With HSE06, we obtain for ordered In0.25Ga0.75N (Cm, #8) a m*_DOS,h (HSE06) of 1.32 m0, a HSE06 hole complexity factor of 1.4, a HSE06 hole effective mass along the lightest direction of 0.53 m0, a largest principal hole effective mass (HSE06) of 2.47 m0, a minimum same-k energy spacing between the topmost valence band and the next near the valence band maximum in HSE06 of 0.04 eV and an assured N_v*K* for holes (HSE06) of 1.4.
Calculations on In3AsSe2S (Cm, #8) (carriers: holes) with HSE06 with spin-orbit coupling where it matters, at 300 K yield a m*_DOS,h (HSE06) of 1.76 m0.
With HSE06 with spin-orbit coupling where it matters, at 300 K, we obtain for α-SnS (Pnma) a m*_DOS,h (HSE06) of 1.02 m0 and an electron density-of-states effective mass (HSE06) of 0.42 m0.
With HSE06 with spin-orbit coupling where it matters, at 300 K, we obtain for Ra4Hf3TiO12 (P4/mmm) (carriers: holes) a m*_DOS,h (HSE06) of 1.28 m0.